| Crystal | Symmetry | Theory | DOS within ~0.2 eV of E_F [states/eV per atom] |
|---|---|---|---|
| Ti2Hf2O | P4/mmm, #123 | PBEsol+U | 0.715 |